First-principles data

| Crystal | System | Method | Remark | Quadrupole coupling C_Q of ⁷¹Ga [MHz] |
|---|---|---|---|---|
| a-InGaZnO4 obtained at a quenching rate of 3 K ps⁻¹ | Ga atom (bonded to 4 O; 3.51 Å from the defect) at an O vacancy (charge +2; the missing O was bonded to 2 In and 1 Zn; nearest metals In at 2.2 Å, Zn at 2.5 Å, Ga at 2.9 Å, In at 3.4 Å and Zn at 3.5 Å) | HSE06 on r2SCAN geometries | such values missed their lab check; a learned potential made the glass | 24.5 |